hydroxylated α-cristobalite SiO<sub>2</sub>(101) (single silanols, 4.9 OH/nm²), band of the Si-O stretch of O bonded to Hf and Si (mixed with the Hf-O stretch of O bonded to Hf and Si; one mode per cell) at the reacting site after the step O-HfI3* + H2S → O-HfI2(SH)* + HI (earlier: HfI4 binds at O-H and loses I as HI), simulation cell of 1.6 nm² by r2SCAN+rVV10 (remark: not checked against measurements; the product may have lower forms) -> infrared intensity (per cell, field normal to the surface) 360 km/mol